Formula  System  Theory  Remark  Result
Q³ α-cristobalite SiO2(101) surface (4.9 SiOH nm⁻²)  those unreacted O-H bonds that were held in place (4 per cell) around the step Hf-O-H* + SiMe3(NMe2) → Hf-O-SiMe3* + HNMe2 (earlier: HfCl4 binds at O-H and loses Cl as HCl, then H2O replaces the grafted group's Cl with OH, releasing HCl (three times)), cell area 1.6 nm²  finite-field PBEsol  not checked against measurements; another conformer than in r2SCAN+rVV10; each bond is taken as a local mode  summed IR stretch intensity (before the step, E ⊥ surface) 298 km/mol
Si(100)-(2×1) surface made up of H–Si–Si–OH dimers with all OH groups on one side of the row  those unreacted Si-H bonds that were held in place (4 per cell) around the step O-H* + SiMe3(NMe2) → O-SiMe3* + HNMe2, cell area 1.2 nm²  finite-field PBEsol  not checked against measurements; the product may have lower forms; each bond is taken as a local mode  sum of the infrared intensities of their stretching vibrations after the step, for light polarized along the surface normal 54 km/mol
amorphous InGaZnO4 with a surface OH density of 6.9 nm⁻²  those unreacted O-H bonds that were held in place (4 per cell) around the step O-H* + HfCl4 → O-HfCl3* + HCl, cell area 1.2 nm²  finite-field PBEsol  not checked against measurements; one small patch, and a learned potential made the glass; the product may have lower forms; each bond is taken as a local mode  sum of the infrared intensities of their stretching vibrations after the step, for light polarized along the surface normal 50 km/mol